DFT results

According to r²SCAN+rVV10, Ni(IO3)2·2H2O (space group Pbca) has a 2p orbital population per O atom (occupied states) of 4.9 and a mean energy of the filled oxygen 2p states measured from the valence band edge of -3.74 eV.
According to r2SCAN, Sc5P4O (space group I4) has a C11 of 196 GPa, a C12 of 63.0 GPa, a C13 of 31.3 GPa, a C33 of 210 GPa, a C44 of 53.2 GPa and a C66 of 62.9 GPa.
At the r2SCAN level, Y2FeZn (space group P4/mmm) shows an EFG tensor eigenvalue Vzz for Y of -0.40 ×10²¹ V/m², a ηQ(Y) of 0.00, an EFG tensor eigenvalue Vzz for Fe of -8.14 ×10²¹ V/m², a ηQ(Fe) of 0.00, an EFG tensor eigenvalue Vzz for Zn of -1.63 ×10²¹ V/m² and a ηQ(Zn) of 0.00.
According to HSE06, C18H10Cl2N2O (space group P-1) has a calculated direct gap Eg^dir of 3.88 eV and a calculated SOC-corrected band gap of 3.88 eV.